First-principles data

| Crystal | System | Method | Remark | Result |
|---|---|---|---|---|
| 5-atom platinum nucleus on the surface of monolayer MoSe2 | lowest-energy flat-lying configuration | r²SCAN+rVV10 | the flat form may be barely stable, or a saddle | r_min(Pt-Pt) within the cluster 2.52 Å; distance to the nearest surface Se atom 2.34 Å; total Bader charge of the cluster -0.36 e; sum of the Hirshfeld spin moments of the cluster atoms 1.2 Bohr magnetons; adhesion energy relative to the free cluster frozen in its supported geometry (positive = bound) 3.85 eV |
| a 5-atom Pt cluster on bare NiAl(110) | lowest heaped or upright form | r²SCAN+rVV10 | - | r_min(Pt-Pt) within the cluster 2.57 Å; distance to the nearest surface Al atom 2.39 Å; total Bader charge of the cluster -4.27 e; sum of the Hirshfeld spin moments of the cluster atoms 0.0 Bohr magnetons; adhesion energy relative to the free cluster frozen in its supported geometry (positive = bound) 14.96 eV |
| Pt6 cluster on Rh(111) | lowest-energy flat-lying configuration | GGA-PBEsol | - | r_min(Pt-Pt) within the cluster 2.60 Å; distance to the nearest surface Rh atom 2.58 Å; total Bader charge of the cluster -0.80 e; sum of the Hirshfeld spin moments of the cluster atoms 0.0 Bohr magnetons; adhesion energy relative to the free cluster frozen in its supported geometry (positive = bound) 15.01 eV |